formula	system	theory	remark	quadrupole coupling C_Q of ⁷¹Ga [MHz]	field-gradient asymmetry η
low-density amorphous structure of InGaZnO4 at 5.24 grams per cubic centimetre	Ga atom (bonded to 4 O at 1.81 to 1.85 Å) (the lower in coupling of 2 such), quenched structure 8, no defects	r²SCAN	such values missed their lab check; a learned potential made the glass	-7.5	0.80